According to PBEsol on r²SCAN geometries, Ge on N's site in Nb2N in P-31m (the lowest of the inequivalent sites, rich limits set by the pure elements or spontaneous vacancies, ignoring other compounds) (remark: not checked against measurements) has a heat of solution of bulk germanium at the Nb-rich limit of 2.45 eV and a heat of solution of bulk germanium at the N-rich limit of 5.66 eV. At the RPBE on r²SCAN geometries level, beryllium on the nitrogen site (BeN) in Ti₂AlN in P6₃/mmc, No. 194 (remark: not checked against measurements) shows a Be impurity formation energy, referenced to bulk Be and N₂ of 4.83 eV. At the PBEsol on rescaled r²SCAN geometries level, O at a vacancy trap on the C sublattice of NbC in Fm-3m, No. 225 (O neighboring 6 Nb, incl. C vacancy formation, μ_O from O₂(g), μ_C from pure C) (remark: not checked against measurements; the defect's cell may have distorted, which slightly raises its energy) shows a solution energy E_sol excluding zero-point energy of -2.77 eV and an energy of solution corrected for zero-point vibrations using r2SCAN frequencies of -2.77 eV. At the r²SCAN+rVV10 on r²SCAN geometries level, an added In atom in a-Y₂O₃ (charge state 0, averaged over the lowest-energy site in each cell) (remark: not checked against measurements; a learned potential made the glass) shows a solution energy relative to bulk In of 1.55 eV and a solution energy with a gas-phase In atom as reference of -1.10 eV.